Calculations on the (010) surface plane of avogadrite (potassium tetrafluoroborate) (space group Pnma, no. 62) (8.2-Å-thick slab) with DFT (LDA) yield an E_vac − E_VBM of 8.94 eV.